{"formula": "In2GaN3(100) surface", "sg": "Cmc2_1, #36", "case": "15.6 Å film", "xc": "DFT (LDA)", "IP [eV]": 5.52}
{"formula": "BaZnOS(100) surface", "sg": "Cmcm, #63", "case": "5.9 Å film", "xc": "optB88-vdW", "electron affinity χ [eV]": 2.11}